Computed values

| formula | space group | method | screening parameter μ [Å⁻¹] |
|---|---|---|---|
| Cu$_{2}$BeSnS$_{4}$ | I$\bar{4}$2m | a fit to the RPA's screening (on r2SCAN's bands) | 1.28 |
| kesterite Ag2ZnGeS4 | I-4 | a fit to the RPA's screening (on r2SCAN's bands) | 1.27 |
| Rb$_{5}$NdO$_{4}$ | Pmmn | a fit to the RPA's screening (on r2SCAN's bands) | 1.22 |
| BiIn$_{2}$AsS$_{6}$ | P2$_{1}$ | a fit to the RPA's screening (on r2SCAN's bands) | 1.25 |
| AgGa$_{2}$AsSe$_{2}$ | I$\bar{4}$m2 | a fit to the RPA's screening (on r2SCAN's bands) | 1.20 |
| HgZnSe$_{2}$ | I$\bar{4}$2d | a fit to the RPA's screening (on r2SCAN's bands) | 1.18 |
| Zn$_{2}$PN$_{3}$ | Cmc2$_{1}$ | a fit to the RPA's screening (on r2SCAN's bands) | 1.48 |
| Ga$_{5}$As$_{3}$Te$_{3}$ | Cm | a fit to the RPA's screening (on r2SCAN's bands) | 1.18 |
| HgZn$_{4}$Se$_{4}$S | Imm2 | a fit to the RPA's screening (on r2SCAN's bands) | 1.21 |
| chalcopyrite LiInSe$_{2}$ | - | a fit to the RPA's screening (on r2SCAN's bands) | 1.15 |
| Ag$_{4}$CdGe$_{2}$S$_{7}$ | Cc | a fit to the RPA's screening (on r2SCAN's bands) | 1.24 |
| BiMg$_{2}$O$_{2}$(AsO$_{4}$) | Cmcm | a fit to the RPA's screening (on r2SCAN's bands) | 1.35 |
| Sr$_{3}$Ga$_{2}$P$_{4}$ | C2/c | a fit to the RPA's screening (on r2SCAN's bands) | 1.21 |
| SrAlSiN$_{3}$ | Pmn2$_{1}$ | a fit to the RPA's screening (on r2SCAN's bands) | 1.40 |
| BaHf(BO$_{3}$)$_{2}$ | R$\bar{3}$c | a fit to the RPA's screening (on r2SCAN's bands) | 1.40 |
| Cs$_{3}$GeSe$_{3}$ | C2/c | a fit to the RPA's screening (on r2SCAN's bands) | 1.15 |